Within scalar-relativistic CCSD(T), an isolated neutral Ne–Sb atom pair (lowest state found, E(AB) − E(A) − E(B)) (remark: not checked against measurements) is found to have an E_int at R = 1.1 Å of 56.62 eV, an E_int at R = 1.2 Å of 35.91 eV, an E_int at R = 1.3 Å of 23.22 eV, an E_int at R = 1.4 Å of 15.38 eV, an E_int at R = 1.5 Å of 10.49 eV and an E_int at R = 1.6 Å of 7.400 eV.

an isolated neutral Ge–Ru atom pair (lowest state found, E(AB) − E(A) − E(B)) was studied in scalar-relativistic MP2 (remark: not checked against measurements), where its E_int at R = 0.9 Å equals 239.9 eV, its E_int at R = 1 Å equals 151.3 eV, its E_int at R = 1.1 Å equals 94.97 eV, its E_int at R = 1.2 Å equals 57.67 eV, its E_int at R = 1.3 Å equals 34.39 eV and its E_int at R = 1.4 Å equals 19.52 eV.

Within scalar-relativistic Hartree-Fock, an isolated pair of neutral Mg and La atoms (lowest electronic state found, relative to the separate atoms) (remark: not checked against measurements) is found to have an E_int at R = 1.2 Å of 66.37 eV, an E_int at R = 1.3 Å of 48.84 eV, an E_int at R = 1.4 Å of 35.37 eV, an E_int at R = 1.5 Å of 25.54 eV, an E_int at R = 1.6 Å of 18.50 eV and an E_int at R = 1.8 Å of 10.02 eV.

an isolated neutral Zr–Cd atom pair (lowest state found, E(AB) − E(A) − E(B)) was studied in scalar-relativistic r2SCAN (remark: not checked against measurements; r2SCAN's free Zr atom has a configuration that isn't the lowest in CCSD(T)), where its E_int at R = 1.8 Å equals 9.282 eV, its E_int at R = 2 Å equals 4.126 eV, its E_int at R = 2.2 Å equals 1.546 eV, its E_int at R = 2.4 Å equals 0.275 eV, its E_int at R = 2.6 Å equals -0.306 eV and its E_int at R = 2.8 Å equals -0.526 eV.